{"compound": "MoP (molybdenum phosphide)", "space_group": "P-6m2, #187", "system": "dissolved Pt, Δμi ≤ 0 and vacancy E_f ≥ 0 as the only bounds on the rich limits, no limits from other compounds", "method": "RPBE on r2SCAN geometries", "remark": "the same calculation in r2SCAN missed its lab check", "equilibrium activation energy of diffusion by P vacancies, from its most stable site (Mo-rich) [eV]": 2.99, "equilibrium activation energy of diffusion by P vacancies, from its most stable site (P-rich) [eV]": 6.32}